DFT results

dried amorphous SiO2 substrate with exposed, strained silicon sites and 1.4 × 10¹⁴ free OH groups per cm², C atom (in C5HF6O2; bonded to O and 2 C; one of 2 alike) of reacted hexafluoroacetylacetone (enol) (split into C5HF6O2 (on Si) and H (on O)), at a coverage of 0.69/nm² by PBEsol ΔSCF on r²SCAN+rVV10 geometries (remark: its lab check passed, but had no case like this; one small patch, and a learned potential made the glass; the surface is metastable, as it has a lower form; other products may be lower) => C 1s binding energy (referenced to the vacuum level of the adsorbate-free surface, calibrated to one measured line) 293.65 eV